First-principles data

Task: estimate the the Wannier-Mott model (on r2SCAN's masses and permittivity) result for monoclinic SnCsSbTe$_{3}$ (P2$_{1}$/m) (remark: by the Wannier-Mott model).
Answer: calculated exciton binding energy E$_{b}$ accounted for in the optical band gap 0.03 eV

Q: What does the Wannier-Mott model (on r2SCAN's masses and permittivity) give for CuMg2GaS4 (I-4) (remark: by the Wannier-Mott model)?
A: The calculated exciton binding energy E$_{b}$ accounted for in the optical band gap is 0.11 eV.

Task: estimate the the Wannier-Mott model (on r2SCAN's masses and permittivity) result for Ba3Si2As4 (C2/c) (remark: by the Wannier-Mott model).
Answer: calculated exciton binding energy E$_{b}$ accounted for in the optical band gap 0.04 eV

Q: What does the Wannier-Mott model (on r2SCAN's masses and permittivity) give for CaB2C2 (I4/mcm) (remark: by the Wannier-Mott model)?
A: The calculated exciton binding energy E$_{b}$ accounted for in the optical band gap is 0.05 eV.

Task: estimate the the Wannier-Mott model (on r2SCAN's masses and permittivity) result for MgBeSe2 (I-42d) (remark: by the Wannier-Mott model).
Answer: calculated exciton binding energy E$_{b}$ accounted for in the optical band gap 0.12 eV

Q: What does the Wannier-Mott model (on r2SCAN's masses and permittivity) give for tetragonal ordered Sn$_{0.5}$Ge$_{0.5}$O$_{2}$ (P$\bar{4}$2$_{1}$m) (remark: by the Wannier-Mott model)?
A: The calculated exciton binding energy E$_{b}$ accounted for in the optical band gap is 0.16 eV.

Q: What does the Wannier-Mott model (on r2SCAN's masses and permittivity) give for monoclinic Rh$_{2}$BaSi$_{9}$ (C2/c) (remark: by the Wannier-Mott model)?
A: The calculated exciton binding energy E$_{b}$ accounted for in the optical band gap is 0.00 eV.

Task: estimate the the Wannier-Mott model (on r2SCAN's masses and permittivity) result for trigonal LiGeSbTe$_{3}$ (P3m1) (remark: by the Wannier-Mott model).
Answer: calculated exciton binding energy E$_{b}$ accounted for in the optical band gap 0.01 eV

Q: What does the Wannier-Mott model (on r2SCAN's masses and permittivity) give for defect chalcopyrite In$_{2}$ZnSe$_{4}$ (remark: by the Wannier-Mott model)?
A: The calculated exciton binding energy E$_{b}$ accounted for in the optical band gap is 0.03 eV.

Task: estimate the the Wannier-Mott model (on r2SCAN's masses and permittivity) result for trigonal InSiTe$_{3}$ (P$\bar{3}$1m) (remark: by the Wannier-Mott model).
Answer: calculated exciton binding energy E$_{b}$ accounted for in the optical band gap 0.03 eV